DFT results

Compound & Case & Functional & Remark & Isotropic ¹¹⁵In hyperfine coupling a [MHz] & Axial ¹¹⁵In hyperfine coupling b (A∥ = a + 2b) [MHz] \\
\hline
c-indium(III) oxide & Ir on the In site ($\mathrm{Ir_{In}}$), charge +2, spin 1, on the In site with 6 O at a mean 2.18 Å, about Ci symmetry, nucleus: In with 6 O at 2.10 to 2.37 Å, 3.37 Å from the atom with the most spin, mean of 2 alike & r²SCAN on HSE06 geometries & the isotropic part lacks core polarization & 51.7 & 4.03 \\